## orthorhombic Al₆Mn
r2SCAN meta-GGA results
crystal density: 3.39 g/cm3
E_compound − E_competing phases: 16 meV atom⁻¹
cohesive energy: 3.66 eV/atom
density of states at the Fermi level: 0.30 per eV per atom
expt.: density = 3.31 g/cm³ (X-ray density, X-ray diffraction)

## hafnium cobalt tin antimonide Hf₂Co₂SnSb (P-4m2)
r2SCAN meta-GGA results
crystal density: 10.68 g/cm3
E_compound − E_competing phases: 36 meV atom⁻¹
cohesive energy: 5.17 eV/atom
density of states at the Fermi level: 1.04 per eV per atom

## boron monosulfide (C2/m)
optB86b-vdW results
crystal density: 2.52 g/cm3
E_compound − E_competing phases: 29 meV atom⁻¹

## intermetallic Zr₂VCo₂ (Immm)
revTPSS results
crystal density: 7.52 g/cm3
density of states at the Fermi level: 0.90 per eV per atom

## tantalum tungsten boride TaWB₂ (Amm2)
r2SCAN meta-GGA results
crystal density: 14.91 g/cm3
E_compound − E_competing phases: -7 meV atom⁻¹
cohesive energy: 7.72 eV/atom
density of states at the Fermi level: 0.33 per eV per atom

## bismuth indium sulfide BiInS₂ (Cmcm)
r²SCAN+rVV10 results
crystal density: 6.53 g/cm3
E_compound − E_competing phases: 56 meV atom⁻¹
cohesive energy: 3.36 eV/atom
density of states at the Fermi level: 0.09 per eV per atom

## tetrabromogermane (I-43m)
r²SCAN+rVV10 results
crystal density: 3.32 g/cm3
cohesive energy: 2.63 eV/atom

## barium ruthenium iridium boride BaRuIrB₂ (I-4m2)
r2SCAN meta-GGA results
crystal density: 8.34 g/cm3
E_compound − E_competing phases: -25 meV atom⁻¹
cohesive energy: 6.08 eV/atom
density of states at the Fermi level: 0.52 per eV per atom

## lithium copper vanadium selenide LiCu₂VSe₄ (P-42m)
r2SCAN meta-GGA results
crystal density: 4.65 g/cm3
cohesive energy: 3.72 eV/atom

## lutetium cadmium oxide Lu₃CdO (Pm-3m)
r2SCAN meta-GGA results
crystal density: 10.92 g/cm3
E_compound − E_competing phases: 49 meV atom⁻¹
cohesive energy: 4.75 eV/atom
density of states at the Fermi level: 0.37 per eV per atom

## yttrium manganese hydride YMn₂H₆ (F-43m)
r2SCAN meta-GGA results
crystal density: 4.63 g/cm3
cohesive energy: 3.11 eV/atom

## lanthanum aluminum oxide La₂AlO₄ (I4/mmm)
r2SCAN meta-GGA results
crystal density: 6.86 g/cm3
E_compound − E_competing phases: 106 meV atom⁻¹
cohesive energy: 6.65 eV/atom
density of states at the Fermi level: 0.27 per eV per atom